[G₀W₀@r²SCAN] SrPtZn [No. 62]: G0W0 electron lifetime at 2 eV = 4.9 fs, G₀W₀ IMFP for 2 eV electrons = 2.6 nm, G₀W₀ IMFP for 5 eV electrons = 0.7 nm, G0W0 quasiparticle lifetime of holes 2 eV below the Fermi level = 12.7 fs, hole λ_inel (2 eV, G₀W₀) = 3.1 nm
[G₀W₀@r²SCAN] Ir2Si3 [No. 194]: G0W0 electron lifetime at 2 eV = 10.7 fs, G₀W₀ IMFP for 2 eV electrons = 8.1 nm, G₀W₀ IMFP for 5 eV electrons = 1.91 nm, G0W0 quasiparticle lifetime of holes 2 eV below the Fermi level = 10.4 fs, hole λ_inel (2 eV, G₀W₀) = 2.6 nm
[G₀W₀@r²SCAN] Ni3PtAl4 [P4/mmm]: G0W0 electron lifetime at 2 eV = 10.4 fs, G₀W₀ IMFP for 2 eV electrons = 7.8 nm, G₀W₀ IMFP for 5 eV electrons = 2.9 nm, G0W0 quasiparticle lifetime of holes 2 eV below the Fermi level = 5.5 fs, hole λ_inel (2 eV, G₀W₀) = 0.9 nm
[G₀W₀@r²SCAN] Mg2ZrSn [No. 129], start: r²SCAN: G0W0 electron lifetime at 2 eV = 5.52 fs, G₀W₀ IMFP for 2 eV electrons = 2.8 nm, G0W0 quasiparticle lifetime of holes 2 eV below the Fermi level = 4.7 fs, hole λ_inel (2 eV, G₀W₀) = 2.5 nm, G₀W₀ IMFP for 5 eV electrons = 0.9 nm
[G₀W₀@r²SCAN] CuIn2Se4 [No. 82]: G0W0 electron lifetime at 2 eV = 13.1 fs, G₀W₀ IMFP for 2 eV electrons = 4.0 nm, G₀W₀ IMFP for 5 eV electrons = 1.2 nm, G0W0 quasiparticle lifetime of holes 2 eV below the Fermi level = 1.1 fs, hole λ_inel (2 eV, G₀W₀) = 0.179 nm
[G₀W₀@r²SCAN] HfZrN2 [No. 166]: G0W0 electron lifetime at 2 eV = 7.5 fs, G₀W₀ IMFP for 2 eV electrons = 6.7 nm, G₀W₀ IMFP for 5 eV electrons = 1.0 nm, G0W0 quasiparticle lifetime of holes 2 eV below the Fermi level = 5.8 fs, hole λ_inel (2 eV, G₀W₀) = 5.6 nm
[G₀W₀@r²SCAN] Zr2NTe [R3m]: G0W0 electron lifetime at 2 eV = 5.5 fs, G₀W₀ IMFP for 2 eV electrons = 2.2 nm, G₀W₀ IMFP for 5 eV electrons = 0.5 nm, G0W0 quasiparticle lifetime of holes 2 eV below the Fermi level = 7.6 fs, hole λ_inel (2 eV, G₀W₀) = 2.8 nm
[G₀W₀@r²SCAN] Ba2RhCu [P63/mmc]: G0W0 electron lifetime at 2 eV = 3.32 fs, G₀W₀ IMFP for 2 eV electrons = 1.0 nm, G₀W₀ IMFP for 5 eV electrons = 0.4 nm, G0W0 quasiparticle lifetime of holes 2 eV below the Fermi level = 3.2 fs, hole λ_inel (2 eV, G₀W₀) = 0.4 nm
[G₀W₀@r²SCAN] Cr3GaC2 [No. 194]: G0W0 electron lifetime at 2 eV = 5.4 fs, G₀W₀ IMFP for 2 eV electrons = 1.05 nm, G₀W₀ IMFP for 5 eV electrons = 0.4 nm, G0W0 quasiparticle lifetime of holes 2 eV below the Fermi level = 3.2 fs, hole λ_inel (2 eV, G₀W₀) = 0.9 nm
[G₀W₀@r²SCAN] LiHfSe2 [No. 164]: G0W0 electron lifetime at 2 eV = 2.1 fs, G₀W₀ IMFP for 2 eV electrons = 1.2 nm, G₀W₀ IMFP for 5 eV electrons = 1.0 nm, G0W0 quasiparticle lifetime of holes 2 eV below the Fermi level = 18.2 fs, hole λ_inel (2 eV, G₀W₀) = 8.5 nm
[G₀W₀@r²SCAN] ZrGe2 [Cmcm]: G0W0 electron lifetime at 2 eV = 12.7 fs, G₀W₀ IMFP for 2 eV electrons = 6.1 nm, G₀W₀ IMFP for 5 eV electrons = 1.1 nm, G0W0 quasiparticle lifetime of holes 2 eV below the Fermi level = 17.8 fs, hole λ_inel (2 eV, G₀W₀) = 9.3 nm
[G₀W₀@r²SCAN] Ni5ZnAl2 [No. 65]: G0W0 electron lifetime at 2 eV = 7.4 fs, G₀W₀ IMFP for 2 eV electrons = 7.9 nm, G₀W₀ IMFP for 5 eV electrons = 2.1 nm, G0W0 quasiparticle lifetime of holes 2 eV below the Fermi level = 2.5 fs, hole λ_inel (2 eV, G₀W₀) = 0.3 nm